| formula | space group | case | method | remark | specific surface energy [J/m2] |
|---|---|---|---|---|---|
| (11-20)-oriented PtKO6I surface | P312, No. 149 | 5.2 Å film | DFT (r2SCAN) | - | 0.91 |
| (001)-oriented Rh3W surface | Pmmn, No. 59 | 4.7 Å film | DFT (r2SCAN) | - | 2.56 |
| Ni3Cu4 | C2/m | (001) surface, 10.4 Å film | r²SCAN+rVV10 | doubtful: it includes the strain energy of another functional's geometry | 2.41 |
| (010)-oriented ordered Hf0.5Zr1.5N surface | Amm2, No. 38 | 11.4 Å film | MACE-MPA-0 (machine-learned potential) | - | 1.93 |
| (100)-oriented AuPd surface | Pmma, No. 51 | 11.7 Å film | optB88-vdW | doubtful: it includes the strain energy of another functional's geometry | 1.28 |
| (001)-oriented HgSnS2 surface | P-1, No. 2 | 9.2 Å film | DFT-PBEsol | - | 0.49 |
| (001)-oriented W2Ti surface | I4/mmm, No. 139 | 4.7 Å film | hybrid DFT (HSE06) | doubtful: it includes the strain energy of another functional's geometry | 4.36 |
| RhSb | Pnma | (001) surface, 12.6 Å film | HSEsol | doubtful: it includes the strain energy of another functional's geometry | 1.26 |
| (0001)-oriented Cu2Ag surface | P3112, No. 151 | 13.0 Å film | MACE-MPA-0 (machine-learned potential) | - | 0.90 |
| (001)-oriented Mn2Ti7 surface | C2/m, No. 12 | 17.9 Å film | DFT (r2SCAN) | - | 1.95 |
| (100)-oriented Pt2Th surface | I4/mmm, No. 139 | 6.2 Å film | DFT-PBEsol | - | 1.80 |
| SrYAgSTe2 | Cmcm | (010) surface, 7.1 Å film | DFT (r2SCAN) | - | 0.52 |